DFT results

the Σ27 (552)[1-10] symmetric tilt grain boundary in fcc Rh
functional: DFT-r2SCAN
remark: this method missed its lab check
grain boundary energy per unit area: 1.349 J/m²
excess volume per unit interface area: 0.28 Å

Σ77 (645)[11-2] symmetric tilt grain boundary in bcc W
functional: DFT-r2SCAN
remark: this method missed its lab check
grain boundary energy per unit area: 2.717 J/m²
excess volume per unit interface area: 0.28 Å

Σ51 [1-10](117) symmetrical tilt grain boundary in face-centered cubic gold
functional: RPBE
remark: the same calculation in r2SCAN missed its lab check
grain boundary energy per unit area: 0.287 J/m²

fcc Ir [111]-tilt asymmetric GB (0 1 -1)/(-5 8 -3) (38.2°)
functional: DFT-r2SCAN
remark: not checked against measurements
grain boundary energy per unit area: 1.81 J/m²

Σ43 (761)[-111] symmetric tilt grain boundary in bcc Mo
functional: DFT-PBEsol
remark: the same calculation in r2SCAN missed its lab check
grain boundary energy per unit area: 1.636 J/m²

Σ3 [1-10]((552)/(112)) asymmetric tilt GB of fcc Al
functional: RPBE
remark: the same calculation in r2SCAN missed its lab check; sensitive to the k-points
grain boundary energy per unit area: 0.177 J/m²

Σ9 (114)[1-10] symmetric tilt grain boundary in diamond-cubic C
functional: DFT-r2SCAN
remark: not checked against measurements; a lower structure may exist
grain boundary energy per unit area: 2.494 J/m²
interfacial excess volume per unit area: 0.30 Å

(21-32) TB in h.c.p. Ti
functional: DFT-PBEsol
remark: the same calculation in r2SCAN missed its lab check; may depend on the cell's size
grain boundary energy per unit area: 0.729 J/m²

the Σ3 (112)[1-10] symmetric tilt grain boundary in CsCl-type RhAl
functional: RPBE
remark: not checked against measurements
grain boundary energy per unit area: 0.536 J/m²

the (41-52) twin boundary in WC-type MoP
functional: DFT-r2SCAN
remark: not checked against measurements
grain boundary energy per unit area: 1.898 J/m²
interfacial excess volume per unit area: 0.34 Å

the Σ9 (552)/(-1-12)[1-10] asymmetric tilt grain boundary in CsCl-type RuAl
functional: RPBE
remark: not checked against measurements
grain boundary energy per unit area: 1.567 J/m²

the Σ39 (752)[-111] symmetric tilt grain boundary in CsCl-type NiAl
functional: DFT-r2SCAN
remark: not checked against measurements
grain boundary energy per unit area: 1.225 J/m²
excess volume per unit interface area: 0.26 Å

Σ33 [1-10](441) symmetrical tilt grain boundary in face-centered cubic silver
functional: DFT-PBEsol
remark: the same calculation in r2SCAN missed its lab check; a lower structure may exist; may depend on the cell's size
grain boundary energy per unit area: 0.573 J/m²

(-301) twin boundary in the monoclinic phase of HfO2
functional: DFT-HSE06
remark: not checked against measurements; a lower structure may exist
grain boundary energy per unit area: 1.659 J/m²

Σ83 (735)[11-2] symmetric tilt grain boundary in fluorite NiSi2
functional: DFT-r2SCAN
remark: not checked against measurements
grain boundary energy per unit area: 0.989 J/m²
excess volume per unit interface area: 0.27 Å

Σ81 (778)[1-10] symmetric tilt grain boundary in bcc Ta
functional: RPBE
remark: the same calculation in r2SCAN missed its lab check; a lower structure may exist; may depend on the cell's size
grain boundary energy per unit area: 1.232 J/m²

Σ17(223)[1-10] STGB in fcc Cu
functional: DFT-r2SCAN
remark: this method missed its lab check
grain boundary energy per unit area: 0.703 J/m²
excess volume per unit interface area: 0.08 Å

Σ41 (540)[001] symmetric tilt grain boundary in diamond-cubic Si
functional: DFT-HSE06
remark: not checked against measurements; may depend on the cell's size
grain boundary energy per unit area: 0.624 J/m²

(0001) twin boundary of WC (WC structure)
functional: DFT-PBEsol
remark: not checked against measurements
grain boundary energy per unit area: 0.670 J/m²

boundary between matrix and twin for (312) twinning in C11b-phase MoSi2
functional: RPBE
remark: not checked against measurements
grain boundary energy per unit area: 1.959 J/m²

hcp Os (10-13)[1-210] symmetric tilt grain boundary
functional: DFT-PBEsol
remark: the same calculation in r2SCAN missed its lab check
grain boundary energy per unit area: 0.952 J/m²

Σ3 [1-10] asymmetric tilt grain boundary joining (441) and (225) grain faces in CsCl-type IrAl
functional: DFT-r2SCAN
remark: not checked against measurements
grain boundary energy per unit area: 1.414 J/m²
excess volume per unit interface area: 0.46 Å

Σ33 (441)[1-10] symmetric tilt grain boundary in rock-salt TiN
functional: DFT-PBEsol
remark: not checked against measurements
grain boundary energy per unit area: 2.386 J/m²

Σ15 (5-12)[11-2] symmetric tilt grain boundary in rock-salt MgO
functional: DFT-r2SCAN
remark: not checked against measurements
grain boundary energy per unit area: 2.342 J/m²
interfacial excess volume per unit area: 1.20 Å

the (301)[010] symmetric tilt grain boundary in C11b WSi2
functional: DFT-r2SCAN
remark: not checked against measurements
grain boundary energy per unit area: 1.831 J/m²
excess volume per unit interface area: 0.32 Å

the Σ51 (551)[1-10] symmetric tilt grain boundary in rock-salt HfN
functional: DFT-r2SCAN
remark: not checked against measurements; a lower structure may exist
grain boundary energy per unit area: 1.789 J/m²
excess volume per unit interface area: 0.61 Å

the Σ35 (513)[11-2] symmetric tilt grain boundary in fluorite CoSi2
functional: DFT-PBEsol
remark: not checked against measurements; may include another fault beside the boundary; a lower structure may exist
grain boundary energy per unit area: 1.168 J/m²

(211) twin boundary in C54-structured TiSi2, a, b, c in order of increasing length
functional: DFT-PBEsol
remark: not checked against measurements
grain boundary energy per unit area: 1.681 J/m²

TiC (B1) Σ3(110)/(114)[1-10] ATGB
functional: RPBE
remark: not checked against measurements; may depend on the cell's size
grain boundary energy per unit area: 1.586 J/m²

hcp Ru (33-68)[1-100] symmetric tilt grain boundary
functional: DFT-PBEsol
remark: the same calculation in r2SCAN missed its lab check
grain boundary energy per unit area: 2.188 J/m²

80° (1 0 1)/(1 -1 0) asymmetric grain boundary in MnP-type NiSi
functional: RPBE
remark: not checked against measurements
grain boundary energy per unit area: 0.98 J/m²